We ran HSE on PbPuCl6 (R-3) and found that its computed least direct gap is 2.17 eV.
We ran HSE on Li₃LaBi₂S₆ (C2/m) and found that its computed least direct gap is 2.84 eV, its computed band gap with spin-orbit coupling is 2.06 eV and its computed least direct gap with spin-orbit coupling is 2.32 eV.
When AlMoO₃ (P2₁/m) is calculated with HSE, the computed least direct gap is 3.09 eV.
We ran r²SCAN on Ac₃CmZr₄O₁₄ (R3̄m) and found that its computed least direct gap is 3.78 eV.